Simulation summary

- Fe4Co, thin (100)-oriented layer, approximately 11 Å thick, {211} in cubic notation, with ruthenium replacing the outermost iron: PBEsol mean nearest-neighbor separation 2.400 Å, thickness excluding van der Waals radii 10.45 Å, substituent–host NN distance in the slab 2.416 Å
- Li2Ga(010) (space group Cmcm, No. 63), 9.4 Å thick: PBEsol mean nearest-neighbor separation 2.689 Å, slab thickness between the outermost nuclei 8.826 Å, min. internuclear distance 2.601 Å